ZrTi3Au4Al4 [C2/m] by GGA-PBEsol (remark: doubtful: the cell and its end members may not have kept one structure) -> alloy formation enthalpy from the P63/mmc parent compounds TiAuAl and ZrAuAl 6.861 meV/atom
ZnSe (zinc monoselenide) [P4_2/mnm] by TPSSh -> calculated band gap 2.36 eV; vs experimental value: ZnSe (cubic (Td)): band gap = 2.82 eV (single crystal, direct)
SrSnSSe [Pmm2] by AM05 -> calculated band gap 0.47 eV
TiSeTe [C2/m], keeping the HfSeTe lattice by N12 -> DOS within ~0.2 eV of E_F 0.421 states/eV per atom
MgZrAuAg [F-43m] by r²SCAN -> electron-phonon coupling strength λ 0.367, mean free path l_e of conduction electrons at room temperature 6.890 nm
RuRh [Pmma] by AM05 -> DOS within ~0.2 eV of E_F 1.128 states/eV per atom, mean carrier speed at the Fermi energy 4.050 10⁵ m/s
ScCu2In3 [P6/mmm] by HSE -> mean atomic volume 20.0 Å³/atom
CaIr2Ge2 [I4/mmm] by LDA -> mean atomic volume 17.4 Å³/atom
Cd2Mg2S3Te [R3m] by GW (G₀W₀@r²SCAN) -> calculated lowest direct bandgap 1.455 eV
Cd3Zn2S4Se [R3m], -1.5% [11-20] uniaxial strain by BEEF-vdW -> total energy per atom referenced to zero strain 1.082 meV/atom, σ (uniaxial, tension positive) -0.812 GPa
SrHfPt2 [P4/mmm] by r²SCAN -> formation energy per atom -1.01 eV/atom
Mo2Ru3Ir2Rh [Amm2] by HSE03+SOC -> mean atomic volume 13.9 Å³/atom
La2HfZrO7 [Cm], at 5 GPa by GGA-PBEsol -> calculated band gap 3.00 eV
Cr3Ge [Pm-3n], -1% biaxial strain in the (001) plane by GGA-PBEsol -> mean atomic volume 11.4 Å³/atom
SrLaCuGa [F-43m] by PET-MAD-S 1.6 (machine-learned potential) -> arithmetic mean of the Voigt and Reuss shear moduli 16.87 GPa, aggregate Young's modulus Y (VRH) 44.79 GPa, elastic constant C11 65.57 GPa, elastic constant C12 32.19 GPa, elastic constant C44 16.98 GPa, Poisson's ratio (Voigt–Reuss–Hill average) 0.328
Cd3Zn2Se2Te3 [Imm2], -1% biaxial strain in the (010) plane by HSE -> unit-cell edge length a 4.338 Å, b lattice parameter 4.438 Å, length of lattice vector c 30.88 Å, crystallographic density D_x 5.634 g/cm3, mean nearest-neighbour (NN) spacing 2.659 Å, distance from tellurium to the closest atom in its first coordination shell 2.657 Å